compound  case  theory  remark  energy change from the stoichiometric interface (relative to H2 at 0 K, uncorrected) [eV per H added]
short-circuited Mo(110)/Hf0.5Zr0.5O2(001)/Mo(110) capacitor with a polar Pca2_1 film  thickness 8 cation layers, ordered alloy, bcc-Mo strained to the film's in-plane lattice, single domain, abrupt interfaces, cubic fluorite as the polarization reference, top interface enriched by 1/2 H per outermost cation, polarization pointing up  PBEsol on r²SCAN+rVV10 geometries  not checked against measurements; includes any change in the interface's reconstruction  -0.77